DFT results

Q: What does r2SCAN+D3(BJ) give for InAl$_5$As$_3$Sb$_3$ (P3m1, No. 156)?
A: The theoretical smallest direct gap is 0.790 eV.

Q: What does hybrid DFT (HSE06) give for CsSrH$_2$F (P4/mmm, No. 123) (at 1 GPa)?
A: The theoretical smallest direct gap is 3.735 eV.

Experimentally, unstrained WSe2 (2H, P63/mmc) has a smallest direct gap of 1.73 eV.
Task: estimate the GW (G0W0 from HSE06) result for 2H-WSe$_2$ (+4.5% biaxial strain in the (0001) plane, other dimensions held).
Answer: theoretical smallest direct gap 1.562 eV

Task: estimate the DFT (LDA) result for InGa7Se6S2 (P3m1) (at 1.5 GPa).
Answer: theoretical smallest direct gap 0.664 eV

Experimentally, unstrained C (diamond, Fd-3m) has a smallest direct gap of 7.02 eV (single crystal, 295 K, type IIb, optical).
Task: estimate the HSEsol result for cubic diamond (C) (+1.5% biaxial strain in the (110) plane).
Answer: theoretical smallest direct gap 6.535 eV

Q: What does hybrid DFT (HSE06) give for TlPS2Se2 (P1)?
A: The theoretical smallest direct gap is 2.120 eV.

Q: What does RS-DDH give for In$_4$Al$_3$P$_7$ (R3m, No. 160)?
A: The theoretical smallest direct gap is 2.073 eV.

As measured, unstrained Cu2CdGeSe4 (α, stannite type, I-42m) has a band gap of 1.2 eV.
Q: What does DFT (LDA) give for stannite Cu2CdGeSe4 (I-42m) (-3.6% biaxial strain in the (001) plane, other dimensions held) (remark: doubtful: the gap is so narrow that the bands may be crossed or inverted)?
A: The theoretical smallest direct gap is 0.027 eV.